DFT results

Compound & Space group & Case & Functional & Electron affinity (EA) [eV] \\
\hline
(001)-oriented monoclinic ScSeS surface & C2/m & slab thickness = 15.1 Å & hybrid DFT (HSE06) & 4.03 \\